DFT results

With transition-state theory on PBEsol with r2SCAN+rVV10's prefactor, we obtain for a lone Ru ad-atom on W(100) (remark: the same calculation in r2SCAN+rVV10 missed its lab check on barriers) a rate per path of hopping in the second easiest direction (25 °C) of 2.1e-17 s⁻¹, a rate per path of hopping in the second easiest direction (100 °C) of 1.5e-11 s⁻¹, a rate per path of hopping in the second easiest direction (250 °C) of 6.6e-05 s⁻¹ and a rate per path of hopping in the second easiest direction (400 °C) of 0.32 s⁻¹.